Calculated properties

Calculations on Mo2NbW8 (space group C2/m) (at 6 GPa) with DFT (r2SCAN) yield a density of states within about 0.4 eV of the Fermi level of 0.415 states/eV per atom. Calculations on RbKMoCl4Br2 (space group C2) with DFT (r2SCAN) yield a lattice constant a of 9.949 Å, a lattice constant b of 9.988 Å, a lattice constant c of 7.304 Å, a density of 3.261 g/cm³, a mean distance to the nearest neighbour of 2.670 Å and a β of the conventional cell of 132.9 °. Calculations on Hf2Al2C (space group R-3m) with DFT (PBEsol) yield a density of 8.080 g/cm³, a mean distance to the nearest neighbour of 2.376 Å, a lattice constant a of 3.211 Å, a lattice constant c of 29.20 Å and a mean distance from the Al site to its 10 nearest neighbours of 3.077 Å. With DFT (PBEsol), we obtain for BaCaBiBr (space group R-3m) a static dielectric constant of 11.